formula; space group; case; method; result
La3ThV4O12; Pm, monoclinic; neutral oxygen monovacancy (v_O), in the oxygen-rich limit; r²SCAN; formation energy 5.93 eV
Sr2Cu(AsO4)2; C2/m; -; GGA-PBEsol; formation energy -1.89 eV/atom
Gd3NiAlO7; P6_3, hexagonal; -; r²SCAN; bulk modulus 123 GPa
yttrium sulfate(01-12); R-3c, rhombohedral; -; r²SCAN; surface energy 0.47 J/m2
Ca23GeSb8(BO3)8; P3, trigonal; -; r²SCANh; computed band gap 1.56 eV
V4Mo2N7; P6_3mc, hexagonal; -; r²SCAN; magnetic moment 0.00 μB/atom
Lu2InSi2; P4/mbm, tetragonal; compare: mixture; DFT-LDA; "volume in LDA 19.02 Å³ per atom; formation energy in LDA -0.677 eV per atom"
Sc5Ir3; P4/ncc; -; r²SCAN; formation energy -0.91 eV/atom